α-quartz SiO2, vanadium-for-Si substitution, charge +1, atom: Si with 4 O at 1.60 to 1.68 Å, 3.2 Å from the defect by r²SCAN → ground-state partial charge on silicon from Bader analysis 3.22 e, change in Si Bader charge relative to the perfect crystal -0.01 e
H-terminated Si(100)-(2×1) (one H per dimer atom), Si atom (in C5H13O2Si; bonded to 2 O and C, and to Si of the surface) of the adsorbed product of the step Si-H* + Si(nPr)(OMe)3 → Si-Si(nPr)(OMe)2* + MeOH, θ = 0.85 nm⁻² by r²SCAN on r²SCAN+rVV10 geometries (remark: the product may have lower forms) → Bader effective charge of silicon in the ground state 2.40 e, final-state Bader charge of Si, including the core-hole charge 1.68 e, increase in the adsorbate's Bader electron population with the core hole (an overestimate of the charge transfer) 0.88
4H-SiC (P63mc), interstitial H, 4H polytype, charge -1 by r²SCAN → average Bader charge of 4 Si atoms 1.8 Å from the defect center 2.74 e, average Bader charge of 6 C atoms 2.2 Å from the defect center -2.73 e, average Bader charge of 5 Si atoms 3.6 Å from the defect center 2.73 e, Bader charge on a single C atom at 3.7 Å from the defect centre -2.72 e, Bader charge on a single C atom at 3.8 Å from the defect centre -2.72 e
H/Si0.5Ge0.5(100)-(2×1) with two H per dimer, one on each atom, surface Si atom (bonded to H, Si and Ge, and to C of the adsorbate; level with the adsorbate-free surface's top heavy atom) beside reacted GaMe3 (split into C2H6Ga (on Ge) and CH3 (on Si)), θ = 0.82 nm⁻² by r²SCAN on r²SCAN+rVV10 geometries (remark: one random arrangement of the alloy; other products may be lower) → Bader effective charge of silicon in the ground state 1.47 e, final-state Bader charge of Si, including the core-hole charge 0.30 e
hydroxyl-terminated α-Al2O3(0001) at a bridging OH coverage of 15.3 nm⁻², Si atom (in H2ISi; bonded to 2 H and I, and to O of the surface) of the adsorbed product of the step O-H* + SiH2I2 → O-SiH2I* + HI, θ = 0.73 nm⁻² by r²SCAN on r²SCAN+rVV10 geometries (remark: the product may have lower forms) → Bader effective charge of silicon in the ground state 2.71 e, final-state Bader charge of Si, including the core-hole charge 1.98 e, increase in the adsorbate's Bader electron population with the core hole (an overestimate of the charge transfer) 0.34
bare C54-TiSi2(001), surface Si atom (bonded to 4 Ti and 3 Si, and to Ga of the adsorbate; level with the adsorbate-free surface's top heavy atom) beside reacted GaMe3 (split into C2H6Ga (on Si and Ti) and CH3 (on Si and Ti)), coverage 0.64 per nm² by r²SCAN on r²SCAN+rVV10 geometries (remark: the thin slab distorts; the surface is metastable, as it has a lower form; other products may be lower) → Bader effective charge of silicon in the ground state -0.59 e, final-state Bader charge of Si, including the core-hole charge -1.13 e
β-Si3N4 (P63/m), B on Si's site next to O on N's site, charge 0, on the N site with 3 Si at 1.73 Å, atom: Si with 1 O at 1.65 Å and 3 N at 1.73 Å, 1.6 Å from the defect by r²SCAN → ground-state partial charge on silicon from Bader analysis 3.12 e, change in Si Bader charge relative to the perfect crystal 0.04 e
Co (P63/mmc), (0001) cleavage through a layer of substitutional Si on Co sites, 4.78 Si atoms/nm² (1 per 4 primitive in-plane cells), charge-neutral supercell, cleavage plane between atomic layers 1.98 Å apart, Si in the crystal prior to cleavage by PBEsol → Bader charge on Si 0.37 e, closest Si-Co contact 2.447 angstrom, Si site moment, m(Si) 0.06 Bohr magnetons, expansion perpendicular to the sheet 0.00 angstrom
clean MgO(100) surface, Si atom (in H9NSi3; bonded to 4 H and N, and to O of the surface) of reacted trisilylamine (rearranged), θ = 0.71 nm⁻² by r²SCAN on r²SCAN+rVV10 geometries (remark: other products may be lower) → Bader effective charge of silicon in the ground state 2.83 e, final-state Bader charge of Si, including the core-hole charge 2.10 e, increase in the adsorbate's Bader electron population with the core hole (an overestimate of the charge transfer) 0.29
clean Cu(100), Si atom (in SiH2; bonded to 2 H, and to 4 Cu of the surface) of reacted SiH4 (split into SiH2 (on Cu) and 2 × H (on Cu)), θ = 0.99 nm⁻² by r²SCAN on r²SCAN+rVV10 geometries (remark: other products may be lower) → Bader effective charge of silicon in the ground state 1.77 e, final-state Bader charge of Si, including the core-hole charge 0.69 e, increase in the adsorbate's Bader electron population with the core hole (an overestimate of the charge transfer) 1.42
Ru (P63/mmc), Si on Ru's site by r²SCAN → Bader charge on Si 0.37 e, Si site moment, m(Si) 0.0 Bohr magnetons, trace of the relaxation volume tensor -1.0 Å3, closest Si-Ru contact 2.64 angstrom
bare, unpassivated NiSi(010) (space group No. 62, Pnma setting, b shortest), surface Si atom (bonded to 4 Ni and Si, and to C of the adsorbate; 0.2 Å above the adsorbate-free surface's top heavy atom) beside reacted AlMe2(OiPr) (split into C4H10AlO (on Ni and Si) and CH3 (on Si)), θ = 0.44 nm⁻² by r²SCAN on r²SCAN+rVV10 geometries (remark: the thin slab distorts; the surface is metastable, as it has a lower form; other products may be lower) → Bader effective charge of silicon in the ground state 0.96 e, final-state Bader charge of Si, including the core-hole charge 0.01 e
sinoite (Si2N2O), C-for-N substitution (C_N), q = +1 by r²SCAN → average Bader charge of 2 Si atoms 3.2 Å from the defect center 3.13 e, Bader charge on a single Si atom at 3.5 Å from the defect centre 3.13 e
zircon-type HfSiO4, Si on the Hf site (Si_Hf), q = 0 by r²SCAN → average Bader charge of 2 Si atoms 3.2 Å from the defect center 3.18 e, Bader charge on a single Hf atom at 3.3 Å from the defect centre 2.72 e, Bader charge on a single Si atom at 3.5 Å from the defect centre 3.18 e, Bader charge on a single Si atom at 3.6 Å from the defect centre 3.19 e, Bader charge on a single Hf atom at 3.6 Å from the defect centre 2.73 e
substitutional silicon on an titanium site in a-Ti42Si8N50, site-averaged by r²SCAN (remark: a learned potential made the glass) → Bader charge of Si 2.67 e, volume enclosed by the zero-flux surfaces around Si 5.8 Å3, m_Si 0.0 Bohr magnetons, minimum interatomic distance to Si 1.72 angstrom
clean Rh(111), Si atom (bonded to 3 N, and to 2 Rh of the surface) of intact adsorbed SiH(NMe2)3, θ = 1.01 nm⁻² by r²SCAN on r²SCAN+rVV10 geometries (remark: partly dissociated, with a bond stretched by over 18%; at best metastable, as a reacted form is lower) → Bader effective charge of silicon in the ground state 2.44 e, final-state Bader charge of Si, including the core-hole charge 1.53 e, increase in the adsorbate's Bader electron population with the core hole (an overestimate of the charge transfer) 1.52
clean Si-Co-Si trilayer-terminated CoSi2(111), surface Si atom (bonded to H, 3 Co and 2 Si; level with the adsorbate-free surface's top heavy atom) beside reacted trisilylamine (split into H7NSi3 (on Co and Si), H (on Co) and H (on Co and Si)), θ = 0.91 nm⁻² by r²SCAN on r²SCAN+rVV10 geometries (remark: other products may be lower) → Bader effective charge of silicon in the ground state 0.89 e, final-state Bader charge of Si, including the core-hole charge -0.19 e
zircon-type ZrSiO4, O vacancy (V_O), charge 0, atom: Si with 3 O at 1.67 to 1.68 Å, 1.4 Å from the defect by r²SCAN (remark: the vacancy's electrons may be shared out unevenly) → ground-state partial charge on silicon from Bader analysis 1.92 e, change in Si Bader charge relative to the perfect crystal -1.27 e
ZrO2(-111) (monoclinic, clean surface), Si atom (in C3H9Si; bonded to 3 C, and to O of the surface) of reacted SiMe3Cl (split into C3H9Si (on O) and Cl (on Zr)), θ = 0.75 nm⁻² by r²SCAN on r²SCAN+rVV10 geometries (remark: other products may be lower) → Bader effective charge of silicon in the ground state 2.90 e, final-state Bader charge of Si, including the core-hole charge 2.24 e, increase in the adsorbate's Bader electron population with the core hole (an overestimate of the charge transfer) 0.24
clean TiN(100) surface, Si atom (bonded to 3 C and Cl) of intact adsorbed SiMe3Cl, θ = 0.86 nm⁻² by r²SCAN on r²SCAN+rVV10 geometries (remark: at best metastable, as a reacted form is lower) → Bader effective charge of silicon in the ground state 2.80 e
IrAl (Pm-3m), Si_Al at the (110) APB, 1/2[1-11] translation, with the structure then moved off ideal parallel to the fault plane by r²SCAN → Bader charge of Si at the site nearest the fault plane 1.08 e, nearest-neighbor distance of Si on the site nearest the fault plane 2.469 angstrom, silicon Bader net charge away from the fault (bulk-like site) 1.27 e, shortest bond length of Si in the bulk-like region away from the fault 2.541 angstrom, V_rel (far from the fault) -0.7 Å3
GaAs (F-43m), silicon replacing gallium at the intrinsic stacking fault on the (111) plane, q = +1 by r²SCAN (VASP) → Bader charge of Si at the site nearest the fault plane 1.1 e, closest silicon–arsenic contact at the position nearest the plane of the fault 2.395 angstrom, off-site shift Δr(Si) at the site closest to the fault 0.00 angstrom, silicon Bader net charge away from the fault (bulk-like site) 1.1 e, shortest Si–As bond length far from the fault 2.396 angstrom, Si off-site displacement (far from the fault plane) 0.00 angstrom
monoclinic HfO2, O self-interstitial adjacent to a Si-for-Hf substitution (O_i–Si_Hf), charge -2, on the O site with 3 Hf at 2.04 to 2.14 Å, atom: Si with 4 O at 1.63 to 1.69 Å, part of the defect by r²SCAN → ground-state partial charge on silicon from Bader analysis 3.16 e
bare a-InGaZnO4 surface, Si atom (bonded to 3 C and Cl) of intact adsorbed SiMe3Cl, θ = 0.86 nm⁻² by r²SCAN on r²SCAN+rVV10 geometries (remark: one small patch, and a learned potential made the glass; at best metastable, as a reacted form is lower) → Bader effective charge of silicon in the ground state 2.78 e, final-state Bader charge of Si, including the core-hole charge 1.80 e, increase in the adsorbate's Bader electron population with the core hole (an overestimate of the charge transfer) 0.10
bare RuAl(110), Si atom (bonded to 3 H and N) of intact adsorbed SiH3(NiPr2), coverage 1.00 per nm² by r²SCAN on r²SCAN+rVV10 geometries (remark: at best metastable, as a reacted form is lower; the hole is probably overscreened in this small cell; a charge-transfer final state, so the main line may lie higher) → final-state Bader charge of Si, including the core-hole charge 2.03 e, increase in the adsorbate's Bader electron population with the core hole (an overestimate of the charge transfer) 0.41